Formula & Symmetry & Case & Theory & Near-Fermi-level density of states (DOS, window half-width ≈ 0.2 eV) [states/eV per atom] \\
\hline
(11$\bar{2}$0) Cu$_{2}$Hf surface & P6/mmm & 6.3 Å thick film & r²SCAN & 0.960 \\